First-principles data

At the r2SCAN level, Ca2MnTaO6 (P21/m) shows a volume of 12 Å³/atom.
At the r2SCAN+rVV10 level, the (132) facet of AgPbBr3 (#63) shows a surface energy of 0.3 J/m2.
At the r2SCAN+U level, Li5Fe7O12 (#5) shows a calculated band gap of 1.1 eV.
At the HSE06 level, Hg2GeO4 (#62) shows a calculated band gap of 1.4 eV.
According to r2SCAN+rVV10, Ra2TmInSe5 (#36) has a density of 6.75 g/cm³ and an energy above competing phases of -2 meV/atom.
According to r2SCAN, with a whole hole, BiInO4 (#14) (element: O, hole: whole) has a first inflection of the O K edge with a whole hole of 529.0 eV, a first peak of the O K edge with a whole hole of 529.7 eV, a cross-section at the first peak of the O K edge with a whole hole of 0.571 Mb and a tallest peak of the O K edge with a whole hole of 537.8 eV.
At the r2SCAN level, Dy3Au3Bi4 (#220) shows a density of 12.40 g/cm³ and an energy above competing phases of 8 meV/atom.
At the the study of a defect (r2SCAN, against HSE06's band edges) level, interstitial Se in SnSi2O6 (C2/c) shows a defect's formation energy in mid-gap, under the growth that favours it of 3.92 eV and an interstitial's formation energy in mid-gap, from its element of 3.92 eV.